AM05 run on Cr-Ir compound CrIr3 (Pm-3m) finished: volume = 13.4 Å³ per atom
MACE-MPA-0 (machine-learned potential) run on C3NRu4Ti4 (I4mm) finished: formation energy = -0.68 eV per atom
r2SCAN meta-GGA run on BaHfO5Si (C2/c) finished: formation energy = -3.41 eV per atom
PET-OMat-S (machine-learned potential) run on magnesium aluminum selenide MgAl2Se4 (I-42m) finished: volume = 25.8 Å³ per atom
HISS+SOC run on AlAs2GaIn2Sb2 (P1) finished: volume = 28.0 Å³ per atom
r2SCAN meta-GGA run on Be4Se3O (P-43m), +2% uniaxial strain along [110] finished: density = 4.199 g/cm³, mean distance to the nearest neighbour = 1.949 Å, shortest distance from Se to its first shell of neighbours = 2.213 Å, longest distance from Se to its first shell of neighbours = 2.237 Å, mean transverse strain = -0.401 %
EAM (force field) run on Fe-Pt-Pd compound Fe2PtPd (P4/mmm) finished: volume = 13.0 Å³ per atom
DFT-LDA run on Cs2HfI6 (Fm-3m) finished: calculated smallest direct gap = 2.101 eV
SevenNet-l3i5 (machine-learned potential) run on LuZrTaO6 (P42nm) (remark: without LO-TO splitting) finished: highest zone-center phonon = 781 cm⁻¹
HSE06 hybrid DFT run on La-Mg-Cd compound La10MgCd (I4/mmm) finished: formation energy = -0.08 eV per atom
r2SCAN meta-GGA run on indium aluminum selenide InAlSe3 (Cc) finished: volume = 27.7 Å³ per atom
GGA-PBEsol run on AuPt2Zn (I-4m2) finished: density of states within about 0.2 eV of the Fermi level = 0.584 states/eV per atom, mean Fermi velocity = 4.249 10⁵ m/s, shear modulus (Hill average) = 42.90 GPa, Young's modulus (Hill average) = 120.5 GPa, elastic constant C11 = 237.1 GPa, elastic constant C12 = 199.8 GPa